First-principles data

Within PBEsol ΔSCF on r2SCAN+rVV10 geometries, a C atom (bonded to 3 H and N; one of 2 alike) of intact adsorbed HNMe2 on HfO2(-111) (monoclinic, clean surface) (coverage = 0.76/nm2) (remark: not checked against measurements) is found to have a core-level C 1s binding-energy shift relative to C bonded to 3 H and N in gaseous HNMe2 of -0.15 eV.
the gas-phase ligand exchange B(CH2CH3)(CH3)2 + Zn(C2H5)2 → B(CH2CH3)2(CH3) + Zn(C2H5)(CH3) was studied in ωB97X-D3(BJ), where its entropy of reaction at 298 K and 1 bar equals -0.3 J/(mol K) and its ZPE contribution to the enthalpy of reaction equals -0.7 kJ mol⁻¹.
Within LAK on r2SCAN geometries, an O atom (bonded to 4 Ga at 1.84 to 2.10 Å) in amorphous Ga2O3 (defect-free, quenched sample 6) (remark: such values missed their lab check; a learned potential made the glass) is found to have a C_Q(¹⁷O) of -2.73 MHz.
The reaction NH2* + MeOH → OMe* + NH3 (surface group's replacement) on amorphous Si2N2O with 1.7 NH2, 3.4 OH and 3.4 NH per nm² (lateral cell size 1.18 nm²) was studied in HSE06-D3(BJ)//r2SCAN+rVV10 (remark: not checked against measurements; a more strongly bound state lies off this path; one patch of a glass that a learned potential made; the gas binds more strongly elsewhere, from where a barrier would be higher), where its E_ads before reaction (negative = bound) equals -0.78 eV.
A C atom (bonded to 2 H, C and Si) of intact adsorbed Si(nPr)(OMe)3 on OH-terminated anatase TiO2(001) (4.7 terminal OH nm⁻²) (coverage = 0.78/nm2) was studied in r2SCAN ΔSCF on r2SCAN+rVV10 geometries (remark: its lab check passed, but had no case like this; the real surface's full reconstruction is left out), where its C 1s BE (vs. E_vac of the adsorbate-free surface, one-point calibration to experiment) equals 289.48 eV.
An H atom (neighbours Zn at 1.62 Å (which has 3 O), Ga at 1.70 Å (3 O); nearest O at 2.49 and 2.58 Å; H at 2.08 Å) at an O vacancy holding two H (charge 0; as two H on metals; the missing O was bonded to 2 Ga and 1 Zn; nearest metals Ga at 1.7 Å, Ga at 2.0 Å, Zn at 2.4 Å, Zn at 3.0 Å and Zn at 3.3 Å) in amorphous gallium zinc oxide with an atomic Ga:Zn ratio of 1:1 was studied in LAK on r2SCAN geometries (remark: such values missed their lab check, which had only other elements; a learned potential made the glass), where its electric quadrupole coupling constant C_Q of the ²H nucleus equals 0.090 MHz and its asymmetry parameter η of the electric field gradient tensor equals 0.21.
Within PBEsol on HSE06 geometries, a Mn–vacancy defect pair (Mn_Ga–v_N) in hexagonal GaN (Q = -1, S = 2, ~C1) (remark: may be spin-contaminated) is found to have a total spin-up minus spin-down population of the Ga atoms of -0.06 electrons, a total spin-up minus spin-down population of the Mn atoms of 3.87 electrons and a total spin-up minus spin-down population of the N atoms of 0.19 electrons.
CH3C(CH3)OH/Pt(111) was studied in rev-vdW-DF2, where its d_min(C–Pt), adsorbate C to surface Pt equals 2.15 Å, its length of the longest C-C bond within the adsorbed species equals 1.52 Å and its d(C–O) in the adsorbate equals 1.40 Å.
atomic carbon incorporated interstitially just below the (100)-oriented W surface (C areal density 1.2 nm⁻², energetically preferred site in the top 2.15 Å of the solid) was studied in BEEF-vdW on rescaled rev-vdW-DF2 geometries (remark: the same calculation in rev-vdW-DF2 missed its lab check on pure metals), where its E_abs (C reference: CH4(g) − 2 H2(g), exothermic if < 0) equals 1.87 eV and its energy referenced to carbon adsorbed on the surface equals 2.04 eV.
Within TASK, a vacant oxygen site near the boundary between amorphous Al2O3 and the (-201) face of β-phase Ga2O3 (site 1.1 Å inside β-Ga2O3, measured from interface 1, coordinated by 3 Ga) (remark: one site in one model; not converged with the cell's size; the same calculation in HSE06 missed its lab check) is found to have a (+2/0) defect level above EV of β-Ga2O3 of 1.57 eV.
Se diffusion along the coincidence interface of Rh(111) with Al-terminated α-Al2O3(0001) (coincidence-site match of 3:1 surface cells, θ = 30°, Al2O3 strain -2.2%, -2.2%) was studied in DFT (PBEsol) (remark: the same calculation in r2SCAN missed its lab check; an idealized interface; the cell's two interfaces act on each other across the thin layer), where its energy barrier for migration along [-101] of the pair formed by Se on a Rh site and a Rh vacancy equals 1.53 eV and its energy barrier for migration along [1-21] of the pair formed by Se on a Rh site and a Rh vacancy equals 1.53 eV.
gaseous PtCl (name: platinum monochloride) was studied in binary-encounter-Bethe (BEB) theory on G0W0 levels//ωB97X-D3(BJ) (remark: not checked against measurements), where its total electron-impact ionization cross section Q_ion(70 eV) equals 11.2 Å², its total electron-impact ionization cross section Q_ion(100 eV) equals 10.8 Å², its total electron-impact ionization cross section Q_ion(200 eV) equals 8.51 Å², its total electron-impact ionization cross section Q_ion(500 eV) equals 5.00 Å² and its total electron-impact ionization cross section Q_ion(1000 eV) equals 3.03 Å².
Within r2SCAN with HSE06 band edges, a Zn-for-Ga substitution in ordered Ga0.25Al0.75P (space group P-43m) (chemically ordered alloy, growth conditions giving the lowest formation energy, Δμ(Zn) = -0.2 eV, Δμ(Ga) = -0.65 eV with respect to elemental Zn and Ga) (remark: not checked against measurements) is found to have a defect formation energy at the valence band maximum (q = -1) of 1.35 eV and a defect formation energy E^f for a mid-gap Fermi level of 0.20 eV.
Within HSE06 on r2SCAN geometries, AlN (P63mc) with O on 2.78% of the N sites (1.3×10²¹ cm⁻³) (periodic array of neutral dopants, at the undoped r2SCAN lattice, no spin-orbit coupling) (remark: not checked against measurements) is found to have an EF − EC (rigid-band approximation, undoped host at the same electron concentration) of 0.826 eV and a g(EF) of the undoped host in the rigid-band model at equal electron concentration of 8.9e+21 per eV per cm³.
Within HSE06-D3(BJ)//r2SCAN+rVV10 with a CCSD(T) cluster correction, the etch step (*Si)(*SiH)2SiBr + HBr(g) → (*SiH)2SiBr2 + *SiH (HBr breaking the Si-Si back bond) on (110)-oriented silicon in which every top surface atom carries one H atom (1.25 nm² slab model) (remark: r2SCAN+rVV10 missed its lab check on barriers) is found to have a barrier height ΔE‡ above the adsorbed pre-reaction complex of 2.57 eV, a ΔE‡ measured from the separated reactants of 2.35 eV and a backward barrier of 2.74 eV.
HCO* → CH* + O* on Si-terminated ZrSi2(021) (c < a < b) was studied in optB88-vdW//rev-vdW-DF2 (remark: not checked against measurements), where its ΔE of reaction with adsorbates at infinite separation equals -2.03 eV.
A random O atom in amorphous Ga-Zn oxide (Ga:Zn = 5:1) (defect-free) was studied in r2SCAN with half a core hole (remark: such values missed their lab check; a learned potential made the glass), where its mean O K-edge onset energy of the 6 sites coordinated by 3 Ga and 1 Zn (at a cross section of 0.25 Mb, 1 eV broadening, aligned to the experimental ZnO peak) equals 533.08 eV, its 64-site mean of the normalised first moment M1/M0 of the O K-edge XAS (528–548 eV integration window, 1 eV broadening, calibrated against the measured ZnO peak) equals 539.31 eV, its lowest O K-edge XAS centroid among 64 sites (528–548 eV window, 1 eV broadening, aligned to the experimental peak of ZnO) equals 538.47 eV, its max E_centroid across 64 sites for O K-edge XAS (528–548 eV, 1 eV broadening, calibrated on the measured ZnO peak) equals 540.17 eV, its site-to-site variation (1σ) in the O K-edge XAS centroid energy across 64 sites equals 0.27 eV and its O K-edge XAS centroid (528–548 eV, 1 eV broadening, calibrated to the measured ZnO peak), averaged over the 27 sites bonded to 2 Ga and 1 Zn equals 539.23 eV.
Within harmonic transition-state theory on optB88-vdW//rev-vdW-DF2, the elementary step CH3NCH* → CH3N* + CH* on Ti5Si3(0001) with mixed Si/Ti termination (remark: the same calculation in rev-vdW-DF2 missed its lab check on barriers; the program warned about an electronic state) is found to have a log10 k_fwd (s⁻¹) at 200 °C of 2.9, a log10 k_fwd (s⁻¹) at 300 °C of 4.8, a log10 k_fwd (s⁻¹) at 400 °C of 6.1 and a log₁₀(k_−1/s⁻¹), reverse step, per site with θ = 1 for each reacting adsorbate, T = 300 °C of -6.7.
A surface Si atom (bonded to 2 Si and Ge, and to O of the adsorbate; 3.4 Å below the adsorbate-free surface's top heavy atom) beside reacted N2O (split into N2 (with no bond to the surface) and O (on Si)) on Si0.5Ge0.5(100)(2×1) surface with one chlorine atom bonded to each end of every dimer (coverage = 0.82/nm2) was studied in HSE06 ΔSCF on r2SCAN+rVV10 geometries (remark: one random arrangement of the alloy; other products may be lower), where its Si 2p3/2 BE (vs. E_vac of the adsorbate-free surface, one-point calibration to experiment) equals 106.16 eV and its Si 2p3/2 BE shift from the substrate signal equals 0.72 eV.
Within ωB97M-V/SMD//B3LYP-D4, the attack of HF on SiF3-OTi(OH)3 (a cluster representing titanium silicate) that breaks the Si–O bond in water (3 additional explicit H₂O, etchant at 1 mol L⁻¹, associative reaction path) (remark: this method missed its lab check; the change with temperature is unreliable; the metal has fewer neighbors than in many solids, so may react far more easily than its film; the metal may hold too few waters; forms with a further bridge, which can be much lower, were left out) is found to have a largest free energy barrier at 80 °C measured from the reactants or any preceding minimum of 47.9 kJ mol⁻¹ and a log10 of the Eyring rate constant per bond (s⁻¹) at 80 °C and 1 M etchant of 5.8.
Within RPBE, a single Sn adatom at an A step (with a square microfacet) of Ti(0001) (remark: the same calculation in r2SCAN+rVV10 missed its lab check on barriers) is found to have a diffusion barrier for hopping along the lower step edge of 0.197 eV, a step-down diffusion barrier via the hopping mechanism, relative to the upper-edge site of 1.030 eV and an Ea for step descent by exchange (initial state at the upper step edge) of 0.296 eV.
A Ga atom (bonded to 5 O at 1.87 to 2.09 Å) in amorphous indium gallium oxide with an atomic In:Ga ratio of 1:2 (no defects, quench #4) was studied in r2SCAN with semicore states (remark: such values missed their lab check; a learned potential made the glass), where its ⁷¹Ga C_Q equals 10.3 MHz.
Within r2SCAN meta-GGA, an O–vacancy defect pair (O_N–v_N) in β-Si3N4 (at N sites with 3 Si neighbors (average 1.73 Å) and 3 Si neighbors (average 1.74 Å), spin moment 1 μB in the +1 charge state and 0 μB in the 0 charge state) (remark: one charge is never the lowest (negative U); from an extrapolated curve; such barriers missed their lab check, and real ones can be far lower) is found to have a classical h⁺ capture barrier (CCD curve crossing, q_initial = 0) of 0.02 eV.
Within optB88-vdW on rev-vdW-DF2 geometries, an ordered monolayer of the phosphonic acid C11H23O3P (R-PO(OH)2 → RPO3H* + ½ H2, R = undec-10-enyl) on clean Au(111) (3.43 molecules/nm², 1 per cell) (remark: this kind of calculation missed its lab check; such changes were mostly too negative; noisy by about 0.05 eV; without the herringbone reconstruction) is found to have a ΔΦ of -0.62 eV.
Within LAK on r2SCAN geometries, an O atom (bonded to 3 In; 3.56 Å from the defect) at interstitial H (charge -1; as H on metal; nearest metals Zn at 1.6 Å, In at 2.0 Å, In at 3.3 Å, In at 3.3 Å and Zn at 3.4 Å) in amorphous phase of In-Ga-Zn-O with 5:1:6 cation stoichiometry (remark: such values missed their lab check; a learned potential made the glass; usually not the lowest form at this charge) is found to have a C_Q(¹⁷O) of 4.44 MHz.
A C atom (bonded to 2 H, N and C; C-N 1.39 Å, C-C 1.51 Å) of intact adsorbed SiH3(NEt2) on Ir(111), with a quarter layer of O in fcc hollows (2×2) (coverage 0.98 per nm²) was studied in r2SCAN on r2SCAN+rVV10 geometries (remark: at best metastable, as a reacted form is lower), where its Bader charge on C in the ground state equals 0.45 e, its C Bader charge (core-hole state, incl. hole charge) equals -0.67 e and its increase in the adsorbate's Bader electron population with the core hole (an overestimate of the charge transfer) equals 0.62.
Within HISS, an O vacancy near the interface of HfO2 on GaN(0001) (1.5 Å into the amorphous HfO2 from interface 2, the N face, (000-1), of GaN against HfO2, total charge +1, reaction: H in the O vacancy → the vacancy + H on a nearby anion) (remark: one path at one site in one model; not checked against measurements) is found to have a forward reaction barrier of 2.17 eV, a backward barrier of 0.61 eV and a reaction energy ΔEr (EFS − EIS) of 1.56 eV.
the gas-phase oxygen transfer Ir(hfac)(CO) + N2O → IrO(hfac)(CO) + N2 (hfac: hexafluoroacetylacetonate) was studied in transition-state theory with Eckart tunneling on ωB97M-V//ωB97X-D3(BJ) (remark: this method missed its lab check on rates; needs a change of spin, so may be far slower; overstated, as the saddle lies below the reactants; strong spin-orbit coupling is left out; a far lower saddle may exist), where its log₁₀ reaction probability per collision (100 °C, singlet surface, high-pressure limit) equals -3.6, its log₁₀ reaction probability per collision (200 °C, singlet surface, high-pressure limit) equals -3.7, its log₁₀ reaction probability per collision (300 °C, singlet surface, high-pressure limit) equals -3.7 and its log₁₀ reaction probability per collision (400 °C, singlet surface, high-pressure limit) equals -3.7.
Within ωB97M-V/SMD//B3LYP-D4, the aqueous cleavage of the Si-N bond of Si(NHSiH3)(NH2)2-NH2 (a cluster model of silicon nitride) by water (helped by NH3) (3 further explicit waters, etchant at 1 mol/L, associative path) (remark: this method missed its lab check; ωB97M-V's Si-N barriers are far below those from measured etch rates) is found to have a largest free energy barrier at 25 °C measured from the reactants or any preceding minimum of 68.9 kJ mol⁻¹, a log10 of the Eyring rate constant per bond (s⁻¹) at 25 °C and 1 M etchant of 0.7 and an Eyring log(k2/M⁻¹ s⁻¹) per bond at 25 °C and infinite dilution of 0.7.
One N2 molecule in HfAl2O5 glass (at one cell's bottleneck, in a ring of 4 Al, 1 Hf and 5 O atoms, centred 1.92 Å from the nearest atom of the undisturbed glass, closest contact N to Hf 2.29 Å) was studied in rev-vdW-DF2 on r2SCAN+rVV10 geometries (remark: not checked against measurements; a learned potential made the glass; for the intact gas, which may also react with the glass; counted from a lower form of the glass), where its overall diffusion barrier along the optimal minimum-energy path (MEP) through the glass, referenced to the lowest-energy site equals 2.38 eV.
O on N's site next to Sc on Al's site in wurtzite AlN (space group P63mc) (charge -1) was studied in r2SCAN meta-GGA, where its QTAIM charge of a single N atom 3.4 Å away from the defect centre equals -2.43 e, its mean Bader charge per atom for 2 N atoms lying 3.5 Å from the defect center equals -2.40 e, its mean Bader charge per atom for 2 Al atoms lying 3.7 Å from the defect center equals 2.40 e and its QTAIM charge of a single N atom 4.5 Å away from the defect centre equals -2.39 e.
Within r2SCAN+rVV10, one Sc atom on free-standing monolayer 1H-MoSe2 with a vacancy of one Mo and three of its Se neighbours (cut from the upper face) (remark: this method missed its lab check) is found to have a −ΔE_ads at the most stable site, relative to the free atom of 6.44 eV, a most favorable site energy measured from bulk scandium of -2.24 eV and an energy at the most stable site relative to an adatom on the pristine sheet of -4.43 eV.